{"compound": "Nb(110) with 3.3 Cl per nm² on its terrace", "system": "etch step *NbO + *Cl → NbOCl(g) (the Nb is an adatom, and takes Cl from the terrace), 1.23 nm² cell", "method": "rev-vdW-DF2//r2SCAN+rVV10", "remark": "not checked against measurements; its electronic state is in doubt", "activation energy [eV]": 0.48}
{"compound": "F-terminated α-cristobalite SiO2(101) (4.9 F nm⁻²)", "system": "etch step (*O)SiF3 + HF(g) + H2O(g) → *OH + H2O(g) + SiF4(g) (HF breaking the last Si-O back bond, with H2O as the proton's relay; once the site has reacted with 2 HF), 1.63 nm² surface cell", "method": "rev-vdW-DF2//r2SCAN+rVV10", "remark": "r2SCAN+rVV10 missed its lab check on barriers; a higher saddle may lie on the way; the saddle covers only a later part of the step", "forward barrier from the adsorbed state [eV]": 0.73, "ΔE‡ measured from the separated reactants [eV]": -0.34, "overall activation barrier including desorption (largest uphill energy difference from any state to a later one) [eV]": 0.90}
{"compound": "Si(111), with one H on each top Si atom", "system": "etch step (*Si)2Si(OH)2 + H2O(g) → (*Si)Si(OH)3 + *SiH (H2O breaking the Si-Si back bond; once the site has reacted with 1 H2O), 1.15 nm² cell", "method": "rev-vdW-DF2//r2SCAN+rVV10", "remark": "r2SCAN+rVV10 missed its lab check on barriers", "forward barrier from the adsorbed state [eV]": 1.34, "ΔE‡ measured from the separated reactants [eV]": 0.87, "Ea (reverse) [eV]": 1.48}
{"compound": "TiN(111) with θ(O) = 1 at the next N sites and θ(H) = 1/3 on top of the O", "system": "reaction O-H* + HfCpCl3 → O-HfCl3* + CpH (HfCpCl3 = trichloro(cyclopentadienyl)hafnium), 0.93 nm² supercell", "method": "r2SCAN+rVV10", "remark": "this method missed its lab check on barriers", "activation energy Ea referenced to the adsorbed state [eV]": 1.07, "transition-state energy referenced to the reactants at infinite separation [eV]": 0.14}
{"compound": "amorphous Si2N2O surface terminated with 1.7 NH2, 3.4 OH and 3.4 NH groups per nm²", "system": "reaction N-H* + SnCl4 → N-SnCl3* + HCl, 1.18 nm² supercell", "method": "HSE06-D3(BJ)//r2SCAN+rVV10", "remark": "r2SCAN+rVV10 missed its lab check on barriers; a higher saddle may lie on the way; its edge-sharing tetrahedra may be unusually reactive; one patch of a glass that a learned potential made; the slab has a lower form", "activation energy Ea referenced to the adsorbed state [eV]": 0.88, "transition-state energy referenced to the reactants at infinite separation [eV]": -0.49}
{"compound": "Si(001)-(2×1)-H surface with SB steps (rebonded)", "system": "reaction H* + H* → H2(g) (recombinative desorption) at two neighbouring rebonded atoms at a step's foot (Ge-H and Ge-H), 4.73 nm² surface cell", "method": "rev-vdW-DF2//r2SCAN+rVV10", "remark": "r2SCAN+rVV10 missed its lab check on barriers", "activation energy [eV]": 1.32, "overall barrier height, largest energy difference between any state and a later, higher one, counting desorption [eV]": 1.50}
{"compound": "amorphous Al2O3 with an OH density of 7.2 per nm², holding the product of O-H* + MoOCl4 → O-MoOCl3* + HCl", "system": "reaction MoOCl3* + H2 → MoHCl3(OH)*, 1.11 nm² supercell", "method": "r2SCAN+rVV10", "remark": "not checked against measurements; one patch of a glass that a learned potential made; the slab has a lower form", "activation energy Ea referenced to the adsorbed state [eV]": 1.95, "transition-state energy referenced to the reactants at infinite separation [eV]": 1.81, "reaction energy before product desorption, relative to the separated reactants, with the surface annealed [eV]": 0.35}
{"compound": "a-Si3N4 with 4.3 NH2/nm² and 4.3 NH/nm²", "system": "reaction N-H* + Hf(OiPr)4 → N-Hf(OiPr)3* + iPrOH (Hf(OiPr)4 = tetraisopropoxohafnium) at a full inhibitor layer of acetylacetone (enol) (bound by Hacac + NH2* → C5H7O2* + NH3; 3.4 per nm²), less one molecule per cell,, 1.16 nm² supercell", "method": "ωB97M-V//r2SCAN+rVV10", "remark": "not checked against measurements; crowded by its periodic images; from a constrained structure, not a true saddle; its edge-sharing tetrahedra may be unusually reactive; one patch of a glass that a learned potential made; the slab has a lower form", "activation energy Ea referenced to the adsorbed state [eV]": 2.49}